Computed values

Li3FeCr2O6 (space group #12) / LDA+U, by the generalised Bloch theorem / GBT spin-spiral energy gain ΔE vs. the lowest collinear state 0.0 meV per magnetic atom
crednerite CuMnO2 / LDA+U, by the generalised Bloch theorem / GBT spin-spiral energy gain ΔE vs. the lowest collinear state 0.0 meV per magnetic atom